Simulation summary

Ag2SnGeTe4 in Fmm2, neutral Te vacancy (site 1 of 2), 32-atom cell by r²SCAN => mean outward shift of the defect site's first shell of neighbours 0.685 Å, largest shift of a host atom 1.537 Å
tetragonal In6Pt in P4/mmm, neutral vacancy on the Pt sublattice, 28-atom host supercell, Pt-rich regime by HSE06 (remark: doubtful: it includes the strain energy of another functional's geometry) => formation energy 1.64 eV
hexagonal ZnAgRhY3Mg3 in P-6 by PET-MAD-S 1.6 (machine-learned potential) => volume 22.5 Å³ per atom
orthorhombic germanium(IV) sulfide in Fdd2, In on the Ge site (site 1 of 2), 1 of 12 replaced by PBEsol => substitution energy 0.89 eV
orthorhombic TaSc4P4N in Immm by vdW-DF2 (remark: doubtful: the cell and its end members may not have kept one structure) => energy of mixing from Sc4TaN5 and Sc4TaP5 in the Immm structure 153.6 meV/atom
monoclinic GaMg2Ag2Y2 in Cm by LDA (remark: doubtful: it includes the strain energy of another functional's geometry) => energy of mixing from Y2Ag2Ga3 and Y2Ag2Mg3 in the C2/m structure 6.301 meV/atom
CsRbCd2P2 in P-3m1, neutral Cd-on-P antisite, 24-atom cell, from the pure elements by r²SCAN+D4 (remark: doubtful) => formation energy 2.32 eV
KAg3CdC6N6 in P312, neutral N vacancy, 34-atom cell by HSEsol (remark: doubtful) => calculated widest gap near the Fermi level 1.583 eV
tetragonal ordered In0.5Ga0.5As in P-4m2, neutral antisite Ga on the In sublattice, 32-atom cell, μi = μi(pure element) by r²SCAN+SOC => formation energy -0.12 eV
tetragonal Ga4Ca in I4/mmm by r²SCAN => lattice constant a 4.318 Å; vs measured: a = 4.365, c = 10.65 Å (BaAl4 type)
monoclinic ordered Hf0.75Ti0.25S1.25Se0.75 in Cm, P on the Se site (next to 2 Hf and 1 Ti), 1 of 9 replaced by HSE06+D3(BJ) => calculated widest gap near the Fermi level 0.918 eV, calculated gap between filled and empty levels 0.000 eV
monoclinic La6Sb5Se in C2/m, K on the La site (site 1 of 2), 1 of 18 replaced by LDA => density of states within about 0.4 eV of the Fermi level 0.200 states/eV per atom
rhombohedral Ga4IrRu2Sr in R-3m, Pt on the Ir site, 1 of 4 replaced by PBEsol => density of states within about 0.4 eV of the Fermi level 0.513 states/eV per atom
tetragonal Sn3ZnIr4Sr2 in P-4m2, neutral vacancy on the Sr sublattice, supercell of 30 atoms by PBEsol => density of states within about 0.4 eV of the Fermi level 0.419 states/eV per atom
Pd4MgAl3 in Im-3m by PBEsol => density of states within about 0.4 eV of the Fermi level 0.352 states/eV per atom, shear modulus (Hill average) 47.11 GPa, Young's modulus (Hill average) 128.3 GPa, highest zone-centre vibration of the computed cell 321.4 cm⁻¹, Poisson's ratio (Hill average) 0.361, longitudinal speed of sound in a polycrystal 5.322 km/s
tetragonal Sn2La2Sr in P4/mbm by BEEF-vdW => density of states within about 0.4 eV of the Fermi level 0.844 states/eV per atom
ZrRuFeSn in P-43m by HSE06 => calculated band gap 1.15 eV
rhombohedral Al5Mo in R-3c, Cu on the Mo site, 1 of 8 replaced by optB88-vdW (remark: doubtful: it includes the strain energy of another functional's geometry) => substitution energy 2.25 eV
monoclinic RuSrSi2 in P21/m by mBEEF => density of states within about 0.2 eV of the Fermi level 0.403 states/eV per atom
orthorhombic ordered Zr0.5Ti1.5WSi2 in Amm2 by r²SCAN => density of states within about 0.4 eV of the Fermi level 0.409 states/eV per atom, energy of mixing from Ti2WSi2 and Zr2WSi2 in the P4/mbm structure 23.56 meV/atom, Poisson's ratio (Hill average) 0.232, longitudinal speed of sound in a polycrystal 6.714 km/s, transverse speed of sound in a polycrystal 3.965 km/s, elastic Debye temperature 526.8 K
orthorhombic Al6RhIr5 in Cmmm by SevenNet-0 (machine-learned potential) => bulk modulus 229 GPa
cubic TlLi3 in Fm-3m, neutral vacancy on the Li sublattice (next to 8 Li), supercell of 32 atoms by BLYP => density of states within about 0.4 eV of the Fermi level 0.403 states/eV per atom
cubic Cr2ZnTe4 in Fd-3m, neutral antisite Zn on the Cr sublattice, 28-atom cell, μi = μi(pure element) by SevenNet-l3i5 (machine-learned potential) => formation energy 0.25 eV
monoclinic MoTa2 in C2/m by vdW-DF-cx => density of states within about 0.4 eV of the Fermi level 0.860 states/eV per atom